DFT results

We ran PBE+U on NaNiGe2O6 [C2/c] and found that its average volume per atom is 12.0 Å^3/atom.

When In3TeSeS [Cm] is calculated with PBE+D3(BJ), the min. S–1NN distance is 2.542 angstrom and the d_max from S to its first coordination shell is 2.585 angstrom.